Simulation summary

Formula  Symmetry  System  Functional  Computed VBM–CBM gap [eV]
tetragonal GaRhSr (1 0 1) surface  P4/nmm, #129  7.5 Å film  HSE06  0.00
tetragonal AlPtCoIr  P4mm, #99  -  SCAN+rVV10  0.00
orthorhombic PdNi2Pt3Ca3Ge6  F222, #22  -  HSE06  0.00
AgPt  -  (110)-oriented slab, about 8 Å thick ({100} on the underlying cubic axes)  PBEsol  0.00
orthorhombic CdSiN2 (0 1 0) surface  Pna2_1, #33  10.0 Å film  HSE06  2.61
tetragonal Zr4N3 (1 0 0) surface  I4/mmm, #139  4.5 Å film  HSEsol  0.00
Ru3Pt2Ag  Cm  (010) surface, 6.8 Å film  r2SCAN  0.00
tetragonal NiCo6Rh  P4/mmm, #123  -  r2SCAN  0.00